{"formula": "AgAl₃Y", "sg": "I4̄m2", "xc": "r²SCAN", "mean Y Bader volume [Å^3]": 17.3, "mean Ag Bader volume [Å^3]": 26.1, "mean Al Bader volume [Å^3]": 16.9}
{"formula": "SiO2", "sg": "C2221", "xc": "r²SCAN", "mean Si Bader volume [Å^3]": 2.7, "mean O Bader volume [Å^3]": 19.0}
{"formula": "Ni₂RhSb", "sg": "I4̄m2", "xc": "r²SCAN", "mean Ni Bader volume [Å^3]": 11.2, "mean Rh Bader volume [Å^3]": 15.5, "mean Sb Bader volume [Å^3]": 16.1}
{"formula": "Al₁₀Mn₂Y", "sg": "Cmcm", "xc": "r²SCAN", "mean Y Bader volume [Å^3]": 15.9, "mean Mn Bader volume [Å^3]": 21.8, "mean Al Bader volume [Å^3]": 15.0}
{"formula": "La2MnAuC", "sg": "P4/mmm", "xc": "r²SCAN", "mean La Bader volume [Å^3]": 22.4, "mean Mn Bader volume [Å^3]": 17.7, "mean Au Bader volume [Å^3]": 33.8, "mean C Bader volume [Å^3]": 15.5}
{"formula": "Ba₂HfSe₅Zn", "sg": "Cmc2₁", "xc": "r²SCAN+rVV10", "mean Ba Bader volume [Å^3]": 26.4, "mean Zn Bader volume [Å^3]": 14.8, "mean Hf Bader volume [Å^3]": 13.7, "mean Se Bader volume [Å^3]": 33.5}
{"formula": "InY₂Zr", "sg": "P4/mmm", "xc": "r²SCAN", "mean Y Bader volume [Å^3]": 19.6, "mean Zr Bader volume [Å^3]": 36.1, "mean In Bader volume [Å^3]": 35.0}
{"formula": "FeMg₂O₆Pt", "sg": "R3", "xc": "r²SCAN+U", "mean Mg Bader volume [Å^3]": 4.7, "mean Fe Bader volume [Å^3]": 7.5, "mean Pt Bader volume [Å^3]": 11.9, "mean O Bader volume [Å^3]": 12.6}
{"formula": "Sr3Mg3Ag2", "sg": "Pnma", "xc": "r²SCAN", "mean Sr Bader volume [Å^3]": 24.2, "mean Mg Bader volume [Å^3]": 24.4, "mean Ag Bader volume [Å^3]": 50.2}
{"formula": "C₃N₃RuSr₃", "sg": "P6₃/m", "xc": "r²SCAN", "mean Sr Bader volume [Å^3]": 19.3, "mean Ru Bader volume [Å^3]": 29.7, "mean C Bader volume [Å^3]": 11.7, "mean N Bader volume [Å^3]": 20.5}
{"formula": "As₂BaPt", "sg": "P2/m", "xc": "r²SCAN+rVV10", "mean Ba Bader volume [Å^3]": 26.2, "mean Pt Bader volume [Å^3]": 24.9, "mean As Bader volume [Å^3]": 24.4}
{"formula": "Cu₆PtRh", "sg": "P4/mmm", "xc": "r²SCAN", "mean Rh Bader volume [Å^3]": 15.6, "mean Pt Bader volume [Å^3]": 17.6, "mean Cu Bader volume [Å^3]": 10.9}
{"formula": "Y2MnPt4Ga3", "sg": "P-4m2", "xc": "r²SCAN", "mean Y Bader volume [Å^3]": 15.4, "mean Mn Bader volume [Å^3]": 12.6, "mean Pt Bader volume [Å^3]": 24.3, "mean Ga Bader volume [Å^3]": 14.1}
{"formula": "Br₆Cl₂In₂Mn", "sg": "C2/m", "xc": "r²SCAN+U+rVV10", "mean Mn Bader volume [Å^3]": 12.1, "mean In Bader volume [Å^3]": 18.5, "mean Br Bader volume [Å^3]": 38.5, "mean Cl Bader volume [Å^3]": 32.2}
{"formula": "Ba₅Bi₅Sb₂", "sg": "C2/m", "xc": "r²SCAN+rVV10", "mean Ba Bader volume [Å^3]": 31.1, "mean Bi Bader volume [Å^3]": 47.7, "mean Sb Bader volume [Å^3]": 40.0}
{"formula": "CuPdY₂", "sg": "P4/mmm", "xc": "r²SCAN", "mean Y Bader volume [Å^3]": 16.1, "mean Pd Bader volume [Å^3]": 27.6, "mean Cu Bader volume [Å^3]": 24.6}
{"formula": "CdP₂Sr₂", "sg": "Cmc2₁", "xc": "r²SCAN+rVV10", "mean Sr Bader volume [Å^3]": 20.1, "mean Cd Bader volume [Å^3]": 21.7, "mean P Bader volume [Å^3]": 35.9}
{"formula": "LiNa₃Pa₂S₆", "sg": "C2/m", "xc": "r²SCAN", "mean Na Bader volume [Å^3]": 9.4, "mean Li Bader volume [Å^3]": 4.2, "mean Pa Bader volume [Å^3]": 20.1, "mean S Bader volume [Å^3]": 34.0}
{"formula": "HfO₄V", "sg": "P2/c", "xc": "r²SCAN+U", "mean Hf Bader volume [Å^3]": 9.6, "mean V Bader volume [Å^3]": 7.1, "mean O Bader volume [Å^3]": 11.2}
{"formula": "Ga₂InSr₂", "sg": "C2/m", "xc": "r²SCAN", "mean Sr Bader volume [Å^3]": 21.9, "mean In Bader volume [Å^3]": 31.7, "mean Ga Bader volume [Å^3]": 33.1}
{"formula": "ZrPd8Cu2", "sg": "C2/m", "xc": "r²SCAN", "mean Zr Bader volume [Å^3]": 12.0, "mean Pd Bader volume [Å^3]": 16.0, "mean Cu Bader volume [Å^3]": 11.6}
{"formula": "C20H14CdO10", "sg": "P-1", "xc": "r²SCAN+rVV10", "mean Cd Bader volume [Å^3]": 14.6, "mean H Bader volume [Å^3]": 4.8, "mean C Bader volume [Å^3]": 9.2, "mean O Bader volume [Å^3]": 16.2}
{"formula": "Gd4TiO4Se4", "sg": "C2/m", "xc": "r²SCAN", "mean Gd Bader volume [Å^3]": 15.7, "mean Ti Bader volume [Å^3]": 8.7, "mean O Bader volume [Å^3]": 12.2, "mean Se Bader volume [Å^3]": 34.0}
{"formula": "Co₃Hf₂Mo", "sg": "P6₃/mmc", "xc": "r²SCAN", "mean Hf Bader volume [Å^3]": 14.0, "mean Mo Bader volume [Å^3]": 17.5, "mean Co Bader volume [Å^3]": 14.3}
{"formula": "AuHfZr₂", "sg": "P4mm", "xc": "r²SCAN", "mean Hf Bader volume [Å^3]": 19.9, "mean Zr Bader volume [Å^3]": 20.1, "mean Au Bader volume [Å^3]": 25.0}
{"formula": "LaMg₁₁Rh", "sg": "C2/m", "xc": "r²SCAN", "mean La Bader volume [Å^3]": 29.1, "mean Mg Bader volume [Å^3]": 14.6, "mean Rh Bader volume [Å^3]": 74.3}
{"formula": "Li3NpSb2Se6", "sg": "C2/m", "xc": "r²SCAN", "mean Li Bader volume [Å^3]": 4.1, "mean Np Bader volume [Å^3]": 22.0, "mean Sb Bader volume [Å^3]": 21.9, "mean Se Bader volume [Å^3]": 34.7}
{"formula": "BiCu₂GaSe₄", "sg": "I4̄2m", "xc": "r²SCAN+rVV10", "mean Bi Bader volume [Å^3]": 28.9, "mean Cu Bader volume [Å^3]": 15.6, "mean Ga Bader volume [Å^3]": 15.0, "mean Se Bader volume [Å^3]": 29.7}
{"formula": "LaPd4Cu2Al", "sg": "R-3m", "xc": "r²SCAN", "mean La Bader volume [Å^3]": 21.3, "mean Pd Bader volume [Å^3]": 19.8, "mean Cu Bader volume [Å^3]": 13.2, "mean Al Bader volume [Å^3]": 6.1}
{"formula": "Ca3Pd3Ga2", "sg": "Cmcm", "xc": "r²SCAN", "mean Ca Bader volume [Å^3]": 14.7, "mean Pd Bader volume [Å^3]": 29.0, "mean Ga Bader volume [Å^3]": 20.0}
{"formula": "CuScZn", "sg": "Amm2", "xc": "r²SCAN", "mean Sc Bader volume [Å^3]": 12.0, "mean Cu Bader volume [Å^3]": 17.3, "mean Zn Bader volume [Å^3]": 17.4}
{"formula": "CaGaGeZn₂", "sg": "Imm2", "xc": "r²SCAN", "mean Ca Bader volume [Å^3]": 14.3, "mean Zn Bader volume [Å^3]": 17.8, "mean Ga Bader volume [Å^3]": 19.0, "mean Ge Bader volume [Å^3]": 25.1}